{"formula": "Au2 Li1 Na1 Pb2 Te4", "sg": "P2", "xc": "DD-r²SCANH", "theoretical E_g (direct) [eV]": 2.205}